Simulation summary

Task: estimate the transition-state theory on r²SCAN+rVV10 (no better than guessing on published processes) result for the initial uptake of bis(cyclopentadienyl)cobalt after the inhibitor acetylacetone (enol) (100 Pa; a full layer wherever it stays) on pristine Cu(111) against a methylated amorphous SiO2 model of SiOCH bearing 2.8 Si-CH3 and 1.4 OH groups per nm² (precursor supplied at 10 Pa) (remark: this method missed its lab check on sticking probabilities; first steps on ideal surfaces, not a film's selectivity; one patch of a glass that a learned potential made; the limits are for a further step that takes 1 s or no time; the slab may have a lower form; this approach missed its lab check on selectivity; uptake on Cu(111) is rough).
Answer: lower bound on log10(r_uptake on Cu(111) / r_uptake on SiOCH) at 250 °C -3.1, lower bound on log10(r_uptake on Cu(111) / r_uptake on SiOCH) at 350 °C -3.4, upper limit of the log10 uptake-rate ratio Cu(111)/SiOCH at 250 °C -0.7 and upper limit of the log10 uptake-rate ratio Cu(111)/SiOCH at 350 °C -0.5